- MoF2* dissociation to MoF* + F* at the (110) surface of molybdenum: RPBE//rev-vdW-DF2 activation barrier from the adsorbed reactant 0.79 eV
- elementary step *HCl → *Cl + *H on the Si-terminated tetragonal MoSi2(112) surface: optB88-vdW//rev-vdW-DF2 (remark: the same calculation in rev-vdW-DF2 missed its lab check) activation barrier from the adsorbed reactant 0.25 eV, energy of the transition state relative to the gas-phase reactant -0.05 eV
- scission of surface-bound CH3C(C)O into surface-bound CH3CO and a carbon adatom on Ru(0001): r2SCAN+rVV10//rev-vdW-DF2 (remark: the same calculation in rev-vdW-DF2 missed its lab check) activation barrier from the adsorbed reactant 0.46 eV
- the reaction NbCl5* → NbCl4* + Cl* on Si-terminated NbSi2(10-12): rev-vdW-DF2 (remark: this method missed its lab check; the surface itself rearranges; it probably has a faster way to split) activation barrier from the adsorbed reactant 0.36 eV, energy of the transition state relative to the gas-phase reactant -2.22 eV
- decomposition of chemisorbed or physisorbed CH3C(CH2)NCCHN to surface-bound CH3C(CH)NCCHN and H on Co/Si-terminated CoSi(100): optB88-vdW//rev-vdW-DF2 (remark: the same calculation in rev-vdW-DF2 missed its lab check) activation barrier from the adsorbed reactant 0.77 eV
- CHCHCHCCCHO* dissociation to CCHCHCCCHO* + H* at the (211) surface of rhodium: r2SCAN+rVV10//rev-vdW-DF2 (remark: the same calculation in rev-vdW-DF2 missed its lab check; the slab's lower magnetic state isn't used) activation barrier from the adsorbed reactant 0.34 eV
- CFO* dissociation to CF* + O* at the (111) surface of copper: optB88-vdW//rev-vdW-DF2 (remark: the same calculation in rev-vdW-DF2 missed its lab check) activation barrier from the adsorbed reactant 2.18 eV
- dissociation of adsorbed Al(CH3)I into adsorbed AlI and CH3 on the Al-terminated Al3Ta(110) surface: rev-vdW-DF2 (remark: this method missed its lab check; the saddle has no imaginary mode on a rigid slab; the surface itself rearranges) activation barrier from the adsorbed reactant 0.81 eV
- CH2NCH* → CHNCH* + H* on the Si-terminated CoSi2(111) surface: RPBE//rev-vdW-DF2 activation barrier from the adsorbed reactant 0.45 eV
- the reaction CH2CH2CH2C* → CHCH2CH2C* + H* on Ir(211): r2SCAN+rVV10//rev-vdW-DF2 (remark: the same calculation in rev-vdW-DF2 missed its lab check) activation barrier from the adsorbed reactant 0.22 eV
- decomposition of chemisorbed or physisorbed SiClF3 to surface-bound SiF3 and Cl on Ni/Si-terminated NiSi(111): RPBE//rev-vdW-DF2 (remark: the reactant is unbound in this method, so this means little) activation barrier from the adsorbed reactant 0.70 eV
- the reaction Ti(NH2)Cl2* → TiCl2* + NH2* on N/Ti-terminated TiN(100): optB88-vdW//rev-vdW-DF2 (remark: the same calculation in rev-vdW-DF2 missed its lab check) activation barrier from the adsorbed reactant 1.30 eV
- Al(N(CH3)2)2(Me-amd)* → Al(N(CH3)2)(Me-amd)* + N(CH3)2* on the Al/Co-terminated CoAl(110) surface, Me-amd: N,N'-dimethylacetamidinate: RPBE//rev-vdW-DF2 (remark: the program warned about an electronic state; a lower path, on which other bonds change too, may exist; the reactant is unbound in this method, so this means little) activation barrier from the adsorbed reactant 0.76 eV
- PF2* → PF* + F* on the Si-terminated NiSi2(111) surface: RPBE//rev-vdW-DF2 activation barrier from the adsorbed reactant 0.79 eV
- the reaction cyclo[CCHCHCHCHCH]* → cyclo[CCCHCHCHCH]* + H* on Al-terminated RuAl(100): r2SCAN+rVV10//rev-vdW-DF2 (remark: the same calculation in rev-vdW-DF2 missed its lab check) activation barrier from the adsorbed reactant 1.30 eV
- surface reaction Ta(CH3O)2(NH)(a) → Ta(CH3O)2N(a) + H(a) on the N termination of ε-TaN(10-11): RPBE//rev-vdW-DF2 activation barrier from the adsorbed reactant 1.01 eV